Relaxed structures from a DFT study of Sn on Hf's site next to interstitial O in HfO2 (P21/c)

They can include metastable forms, forms that only their symmetry keeps from distorting, and reference structures, such as a clean host or a free molecule. Many lattices were held, and may come from another functional. Learned potentials proposed many of the starting structures, and made any amorphous part.

A supercell with the defect (47 Hf, 97 O and 1 Sn atoms, charge +1, net moment 1 μB), relaxed in HSE06:
145
Lattice="-4.2489 10.3633 -5.2169 4.2489 10.3633 5.2169 11.0918 -5.1816 -5.2374" pbc="T T T"
Hf 7.734 5.365 -8.924
O 6.2 6.543 -7.969
O 6.645 3.859 -7.728
O 6.604 9.093 -7.721
O 8.477 11.252 -7.114
O 8.488 0.878 -7.031
O 8.492 6.044 -7.05
O 3.376 6.07 -7.048
Hf 5.087 4.984 -6.752
Hf 5.055 10.145 -6.73
Hf 7.298 2.381 -6.315
Hf 2.185 7.551 -6.308
Hf 7.346 7.599 -6.345
O 9.023 -1.722 -6.038
O 3.906 3.486 -6.026
O 9.007 3.485 -6.028
O -1.207 8.66 -6.014
O 3.889 8.656 -6.017
O 9.016 8.783 -5.951
O 10.872 -3.916 -5.355
O 10.805 1.285 -5.354
O 5.765 6.466 -5.366
O 10.849 6.454 -5.363
O 0.658 11.61 -5.36
O 5.74 1.264 -5.347
O 0.621 6.436 -5.337
O 5.744 11.623 -5.34
O 10.862 11.629 -5.324
O 6.214 3.944 -5.118
O 1.106 9.102 -5.112
O 6.211 9.108 -5.114
O -2.072 11.898 -4.574
O 8.071 6.926 -4.467
O 8.066 12.061 -4.452
O 8.033 1.743 -4.426
O 2.946 6.881 -4.439
O 2.947 12.068 -4.44
Hf 9.751 -2.371 -4.153
Hf 4.654 2.811 -4.15
Hf 9.725 2.862 -4.155
Hf 4.665 7.975 -4.15
Hf -0.355 13.033 -4.214
Hf -0.452 7.984 -4.132
Hf 9.785 8.01 -4.124
Hf 4.654 13.164 -4.141
Hf 9.752 13.179 -4.134
Hf 6.869 0.22 -3.716
Hf 11.795 0.312 -3.742
Hf 1.762 5.393 -3.704
Hf 6.878 5.431 -3.722
Hf 11.987 5.399 -3.711
Hf 1.807 10.545 -3.695
Hf 6.876 10.572 -3.7
Hf 12.003 10.581 -3.685
Hf 6.87 15.763 -3.7
O 8.583 -0.861 -3.431
O 3.464 4.288 -3.401
O 8.583 4.346 -3.423
O -1.643 9.458 -3.386
O 3.492 9.464 -3.398
O 8.585 9.482 -3.386
O 3.444 14.645 -3.403
O 8.585 14.676 -3.415
O -2.082 13.361 -2.953
O 5.308 1.337 -2.742
O 10.371 1.389 -2.726
O 0.195 6.503 -2.722
O 5.306 6.512 -2.737
O 10.431 6.523 -2.735
O 0.253 11.656 -2.743
O 5.31 11.692 -2.733
O 10.428 11.708 -2.732
O 5.299 16.873 -2.729
O 5.781 -1.338 -2.511
O 0.673 3.836 -2.507
O 5.79 3.857 -2.508
O 10.894 3.867 -2.509
O 0.683 9.01 -2.501
O 5.794 9.024 -2.499
O 10.904 9.037 -2.496
O 0.525 14.229 -2.498
O 5.774 14.215 -2.51
O 2.528 0.898 -1.872
O 7.61 0.874 -1.831
O 2.511 6.059 -1.832
O 7.625 6.078 -1.835
O 12.741 6.058 -1.835
O 2.523 11.236 -1.81
O 7.625 11.253 -1.831
O 2.487 16.418 -1.822
Hf 4.224 -0.224 -1.558
Hf -0.898 4.956 -1.536
Hf 4.216 4.957 -1.537
Hf 9.336 4.982 -1.536
Hf -0.885 10.14 -1.528
Hf 4.227 10.14 -1.522
Hf 9.327 10.149 -1.529
Hf 4.212 15.325 -1.533
Sn -0.878 15.439 -1.44
Hf 1.324 2.357 -1.127
Hf 6.473 2.385 -1.12
Hf 11.556 2.391 -1.087
Hf 1.33 7.546 -1.095
Hf 6.439 7.555 -1.088
Hf 11.558 7.556 -1.097
Hf 1.32 12.736 -1.085
Hf 6.447 12.742 -1.098
Hf 1.349 17.936 -1.078
O 3.035 3.471 -0.771
O 8.17 3.472 -0.814
O 13.269 3.469 -0.806
O 3.028 8.641 -0.787
O 8.143 8.654 -0.793
O 3.025 13.833 -0.805
O 4.87 6.421 -0.11
O 9.988 6.438 -0.124
O 4.881 11.617 -0.125
O 0.231 3.942 0.118
O 5.374 3.903 0.115
O 10.474 3.923 0.105
O 0.237 9.111 0.112
O 5.336 9.092 0.112
O 10.462 9.105 0.101
O 0.273 14.295 0.147
O 5.343 14.286 0.098
O 0.234 19.461 0.119
O 2.072 6.819 0.775
O 7.18 6.883 0.792
O 12.299 6.897 0.78
O 2.072 12.073 0.785
O 7.195 12.071 0.767
O 2.073 17.264 0.797
Hf 3.766 7.977 1.079
Hf 8.9 7.983 1.071
Hf 3.785 13.164 1.067
Hf 6.005 5.394 1.52
Hf 6.013 10.577 1.499
O 2.435 4.23 1.734
O 2.594 9.464 1.818
O 7.716 9.471 1.802
O 2.616 14.665 1.817
O 4.397 6.493 2.512
O 4.443 11.685 2.48
O 4.918 9.015 2.717
Hf 3.354 10.143 3.689
